Computed values

BaCaFeO5Sr in Imm2, #44, under an applied pressure of 4 GPa by PET-OMat-S (machine-learned potential) (remark: without LO-TO splitting) -> highest optical phonon frequency at Γ 599 cm-1
spinel CdIn2O4 in Fd-3m, #227, (111) plane strained biaxially by -2.4% by MACE-MPA-0 (machine-learned potential) (remark: without LO-TO splitting) -> highest optical phonon frequency at Γ 594 cm-1
SnBr2 in C2/m by rVV10 (remark: without LO-TO splitting) -> highest optical phonon frequency at Γ 153 cm-1
ZnTiO3 in Pnma by r2SCAN (remark: without LO-TO splitting) -> highest optical phonon frequency at Γ 770 cm-1
Al2N5Sc3 in R-3m, #166, (0001) plane strained biaxially by +1% by HSE06 (remark: without LO-TO splitting) -> highest optical phonon frequency at Γ 762 cm-1
Mg2N2Ni in C2/m, #12, (001) plane strained biaxially by -1.5% by PET-MAD-S 1.6 (machine-learned potential) (remark: without LO-TO splitting) -> highest optical phonon frequency at Γ 702 cm-1
FeMn3Sc2 in R-3m, #166 by PBEsol (remark: without LO-TO splitting) -> highest optical phonon frequency at Γ 334 cm-1
Be3HgTe4 in P-43m, #215 by r2SCAN (remark: without LO-TO splitting) -> highest optical phonon frequency at Γ 466 cm-1
Ba3SeTe2 in Immm by PBEsol (remark: without LO-TO splitting) -> highest optical phonon frequency at Γ 114 cm-1
AsNiV in P-62m, #189 by PBEsol (remark: without LO-TO splitting) -> highest optical phonon frequency at Γ 313 cm-1
F6NaRh in R-3, #148 by SevenNet-0 (machine-learned potential) (remark: without LO-TO splitting) -> highest optical phonon frequency at Γ 580 cm-1
NbS2Se2Sn in P-6m2, #187, under an applied pressure of 1.5 GPa by rVV10 (remark: without LO-TO splitting) -> highest optical phonon frequency at Γ 350 cm-1
Al2As2InN in Imm2, #44, (100) plane strained biaxially by -0.75% by r2SCAN (remark: without LO-TO splitting) -> highest optical phonon frequency at Γ 734 cm-1
As4CdGe2Mg in I-4, #82 by PBEsol (remark: without LO-TO splitting) -> highest optical phonon frequency at Γ 290 cm-1
RuZn6 in Fm-3m, #225 by PET-MAD-S 1.6 (machine-learned potential) (remark: without LO-TO splitting) -> highest optical phonon frequency at Γ 266 cm-1
LiCuF2 in R-3m by PBEsol (remark: without LO-TO splitting) -> highest optical phonon frequency at Γ 554 cm-1
NbTaV in Imma, #74, under +3% shear between [100] and [001] by SevenNet-l3i5 (machine-learned potential) (remark: without LO-TO splitting) -> highest optical phonon frequency at Γ 285 cm-1
Cd3HgTe6Zn2 in P3m1, #156, under an applied pressure of 1.5 GPa by r2SCAN (remark: without LO-TO splitting) -> highest optical phonon frequency at Γ 195 cm-1
CaF2-type Al2Pt by HSE12s (remark: without LO-TO splitting) -> highest optical phonon frequency at Γ 297 cm-1
Zr2Fe2Al in Immm, +3% uniaxial strain along [100], other dimensions held by EAM (force field) (remark: without LO-TO splitting) -> highest optical phonon frequency at Γ 328 cm-1
CaRh2SiTl in I4mm, #107, under an applied pressure of 5 GPa by HSE06 (remark: without LO-TO splitting) -> highest optical phonon frequency at Γ 399 cm-1
PdRh2Ti in P4/mmm, #123 by HSE06 (remark: without LO-TO splitting) -> highest optical phonon frequency at Γ 244 cm-1
delafossite YCuO2 in R-3m, +2% biaxial strain in the (11-20) plane by PBEsol (remark: without LO-TO splitting) -> highest optical phonon frequency at Γ 643 cm-1
Al4In3P4Sb3 in R3m, #160 by r2SCAN (remark: without LO-TO splitting) -> highest optical phonon frequency at Γ 434 cm-1